First-principles data

crystal; symmetry; system; functional; result
Al3Ru2; I4/mmm; Zn dopant on an Al site (ZnAl) (next to 6 Al and 8 Ru), 1 out of 15; r2SCAN; density of states within about 0.4 eV of the Fermi energy 0.298 states/eV per atom
Al2GaPAs2; P3m1; S dopant on an As site (SAs) (next to 4 Al), 1 out of 8; PBEsol; energy of substitution -0.02 eV
Ga2AlIn3N6; C2/m; -; PBE; "Hill-averaged shear modulus G_H 96.12 GPa; Young's modulus (Voigt–Reuss–Hill average) 245.8 GPa; Γ-point frequency of the computational cell's topmost phonon branch 557.6 1/cm; formation energy referenced to the R-3m phases of InAlN2 and InGaN2 3.996 meV/atom"
Tl6TeO6; R-3; (0001) surface, 11.2 Å thick film; WC; IP 4.29 eV